{"compound": "OsTlOCl4", "space_group": "C2/m", "system": "+1% (100) biaxial strain", "method": "rVV10", "density of states within about 0.2 eV of the Fermi energy [states/eV per atom]": 0.571, "energy relative to the unstrained structure [meV atom⁻¹]": 2.210, "mean in-plane stress σ∥ (positive = tensile) [GPa]": 1.515}
{"compound": "ordered Zr2In0.5Ga0.5", "space_group": "C2/m", "method": "optB88-vdW", "density of states within about 0.2 eV of the Fermi energy [states/eV per atom]": 0.773}